First-principles data

[HSE06+D3(BJ)] Sn3PtS6Se2 in P3m1, +2.4% uniaxial strain along [11-20], other dimensions held: theoretical band gap = 0.80 eV
[PBEsol] ZnMg3O4 in Pm-3m, cubic, (001) plane strained biaxially by +2%: volume = 9.7 Å³/atom
[HSE06] Ca5As5P3 in Cm, monoclinic (remark: doubtful: it includes the strain energy of another functional's geometry): energy of mixing from Ca5P8 and Ca5As8 in the C2/m structure = -14.68 meV/atom
[HSE06] Si6CSn2Ge3 in C2, +1.6% biaxial strain in the (001) plane: theoretical smallest direct gap = 0.464 eV
[r2SCAN] PdPtTa2 in Cmmm, orthorhombic, (001) plane strained biaxially by +1.5%: lowest optical phonon at the zone centre (negative if imaginary) = 57.64 cm⁻¹
[AM05] Cu2TaTiGe4 in P4mm, tetragonal (remark: doubtful: it includes the strain energy of another functional's geometry): energy of formation = -0.34 eV/atom
[PET-OMat-S (machine-learned potential)] In4CuNi in P4/mmm, tetragonal (remark: without LO-TO splitting): top optical phonon = 175 cm-1
[HISS] silicon(IV) oxide (SiO2) in Ibam, orthorhombic, under biaxial strain of -3.6% in the (010) plane, other dimensions fixed: theoretical band gap = 8.93 eV; vs observed: unstrained SiO2 (phase not stated): band gap = 9.0 eV (300 K)